{"formula": "ordered Ge0.5Si2.5N4", "sg": "Pm, No. 6", "case": "neutral Ar interstitial, 28 atoms per supercell, pure elements as reference", "xc": "PBEsol", "defect formation energy [eV]": 2.82}
{"formula": "MgGa3", "sg": "P63/mmc", "case": "neutral H interstitial, 24-atom cell, Mg-rich", "xc": "LDA", "remark": "doubtful: it includes the strain energy of another functional's geometry", "defect formation energy [eV]": 0.26}